formula; symmetry; functional; result
ordered GaSe0.5S0.5; P6_3mc; r2SCAN+rVV10; volume 23 Å³ per atom
Al4YN5; R3m; hybrid DFT (HSE06); theoretical band gap 3.5 eV
Zn(OH)2; P-3m1; hybrid DFT (HSE06); theoretical least direct gap 4.90 eV
Pd2Co4CuTe12; C2; r2SCAN+rVV10; magnetic moment 0.0 μB per atom
In2Sc3N2; R-3m; DFT (r2SCAN); "mean surface energy of the equilibrium shape 0.80 J/m²; flatness of the equilibrium shape 1.67; elongation of the equilibrium shape 1; formation energy of a 5 nm particle -1.243 eV per atom"
PbTa3C2S2; P6_3/mmc; DFT (r2SCAN); "density 10.90 g/cm³; energy above competing phases 36 meV/atom; cohesive energy 6.79 eV/atom; states at Fermi level 0.28 per eV per atom"
Y3O3(OH)Se; R-3m; G0W0 from r2SCAN; theoretical band gap by G0W0 3.92 eV
gallium(III) molybdate; R-3; r2SCAN+U; "shear modulus 20 GPa; Young's modulus 48 GPa"